When gaseous Mo(NtBu)Me2 (name: (tert-butylimido)dimethylmolybdenum) is calculated with binary-encounter-Bethe (BEB) theory on Hartree-Fock orbitals with an ωB97M-V threshold (remark: not checked against measurements; Hartree-Fock's electronic state may differ from DFT's), the electron-impact ionization rate coefficient (Maxwellian electrons, kT = 2 eV) is 6.5e-16 m³/s, the electron-impact ionization rate coefficient (Maxwellian electrons, kT = 3 eV) is 4.8e-15 m³/s, the electron-impact ionization rate coefficient (Maxwellian electrons, kT = 5 eV) is 3e-14 m³/s and the electron-impact ionization rate coefficient (Maxwellian electrons, kT = 10 eV) is 1.6e-13 m³/s.